Calculated properties

crystal  space group  method  remark  ΔHf [eV atom⁻¹]
Li4MoFe3P4  Amm2  revPBE  doubtful: it includes the strain energy of another functional's geometry  -0.56
ReWS₂Te₂  Pmn2₁  LDA  doubtful: it includes the strain energy of another functional's geometry  -0.38
Mg2ZrSiO6  Pmm2  MACE-MPA-0+D3(BJ) (machine-learned potential)  -  -2.80
InTiZrC  P6̄m2  LDA  doubtful: it includes the strain energy of another functional's geometry  -0.75
Mg₈S₅Se₃  P3m1  TPSS  doubtful: it includes the strain energy of another functional's geometry  -1.43
InAg4Cd2Sn  R-3m  PBE  -  0.02
Y3Sc2AlN6  P3m1  PBE  -  -1.58
HfTi3N4Cl4  Cmm2  PET-OMat-S+D3(BJ) (machine-learned potential)  -  -1.80